Simulation summary

Formula; Case; Theory; Remark; Effective CN in cation plane 1, counted from the surface toward which the polarization points; Effective CN in cation plane 2, counted from the surface toward which the polarization points; Effective CN in cation plane 3, counted from the surface toward which the polarization points; Effective CN in cation plane 4, counted from the surface toward which the polarization points; Effective CN in cation plane 5, counted from the surface toward which the polarization points; Effective CN in cation plane 6, counted from the surface toward which the polarization points
substrate-free ZrO2 film with a thickness of 8 cation layers, cut parallel to the (011) plane of the polar Pca21 crystal; [001] polar axis, 1×2 in-plane cell, 1 OH⁻ per 76 Å² cell bound to the positive side, each balanced by one H⁺ bound to the negative side; r2SCAN+rVV10; not checked against measurements; 5.7; 6.5; 6.2; 6.4; 6.3; 6.3